Calculated properties

- NaBr₃ (sodium bromide) [P1̄]: PBEsol (remark: doubtful: it relaxed to a cell whose proportions differ from the given one's by over 8%) transverse speed of sound in a polycrystal 1.186 km/s, elastic Debye temperature 122.4 K